Calculated properties

We ran r2SCAN meta-GGA on the point defect Cd_{Ni}[0] in cubic Rb2CdNiF6 in Fm-3m (40-atom host supercell) (remark: not the ground state) and found that its total spin magnetic moment of the cell is 6 μB and its highest spin moment of any atom is 1.753 μB.
When the point defect Sb_{Te} in trigonal Zn3S2Te in P3m1 (substitution level 1/4) is calculated with r2SCAN meta-GGA (remark: doubtful: the moment doesn't fit the electron count, so bands are partly filled on this k-mesh), the total spin magnetic moment of the cell is 0.556 μB and the highest spin moment of any atom is 0.134 μB.
We ran r2SCAN meta-GGA on As substituting for Te (next to 3 In) in AgIn5Te8 in P-42m (1 in 16) (remark: doubtful) and found that its total spin magnetic moment of the cell is 0.333 μB and its highest spin moment of any atom is 0.092 μB.
When the point defect V_{Fe}[0] (site 1 of 3) in tetragonal Fe3PtAl4 in P4/mmm (32-atom host supercell) is calculated with DFT (PBEsol) (remark: doubtful), the total spin magnetic moment of the cell is 3.288 μB.
When the point defect Nb_{Ag} in wurtz-stannite Ag2CdSiS4 (substitution level 1/8) is calculated with DFT-LDA, the total spin magnetic moment of the cell is 3.922 μB and the highest spin moment of any atom is 1.891 μB.
When the point defect Mn_{Cu} in tetragonal CZTSe (Cu2ZnSnSe4) in I-42m (substitution level 1/8) is calculated with DFT-LDA (remark: doubtful: the moment doesn't fit the electron count, so bands are partly filled on this k-mesh), the total spin magnetic moment of the cell is 4.519 μB and the highest spin moment of any atom is 4.217 μB.
When the point defect V_{In}[0] (next to 1 As and 3 P) in tetragonal In5P4As in I-4 (30-atom host supercell) is calculated with r2SCAN meta-GGA (remark: doubtful: the moment doesn't fit the electron count, so bands are partly filled on this k-mesh), the total spin magnetic moment of the cell is 2.25 μB and the highest spin moment of any atom is 0.309 μB.
We ran r²SCAN+rVV10 on the point defect V_{N}[0] (2-fold site) in monoclinic BaN3Cl in P21/m (30-atom host supercell) and found that its total spin magnetic moment of the cell is 1 μB.
We ran DFT (PBEsol) on the point defect V_{Sb}[0] (site 4 of 4) in monoclinic In8PAs3Sb4 in Pm (32-atom host supercell) (remark: doubtful) and found that its total spin magnetic moment of the cell is 0.388 μB and its highest spin moment of any atom is 0.033 μB.
We ran DFT (PBEsol) on the point defect Ca_{Ni} in rhombohedral nickel oxide (NiO) in R-3m (substitution level 1/14) and found that its total spin magnetic moment of the cell is 2 μB and its highest spin moment of any atom is 1.324 μB.
We ran r²SCAN+rVV10 on the point defect Hg_{In} (6-fold site) in brownmillerite-type Sr2In2O5 (substitution level 1/8) and found that its total spin magnetic moment of the cell is 1 μB and its highest spin moment of any atom is 0.235 μB.
When the point defect O_{i}[0] in trigonal Ba3Ti2MnO9 in P-3m1 (45-atom host supercell) is calculated with DFT (PBEsol), the total spin magnetic moment of the cell is 9 μB and the highest spin moment of any atom is 2.426 μB.
We ran GAM on Mo substituting for Sn in rock-salt SnTe in Fm-3m (1 in 16) and found that its total spin magnetic moment of the cell is 4.001 μB and its highest spin moment of any atom is 3.121 μB.
We ran r2SCAN meta-GGA on the point defect Ag_{Al} in aluminum nitride (AlN) (substitution level 1/36) and found that its total spin magnetic moment of the cell is 2 μB and its highest spin moment of any atom is 0.401 μB.
We ran r2SCAN meta-GGA on the point defect Se_{Pb}[0] (next to 4 S and 2 Se) in tetragonal Pb4SSe3 in P4/mmm (32-atom host supercell) and found that its total spin magnetic moment of the cell is 2.002 μB and its highest spin moment of any atom is 0.695 μB.
When the point defect Te_{S} (site 1 of 4) in monoclinic Li2CoGeS4 in Pc (substitution level 1/16) is calculated with DFT (PBEsol), the total spin magnetic moment of the cell is 12 μB and the highest spin moment of any atom is 2.118 μB.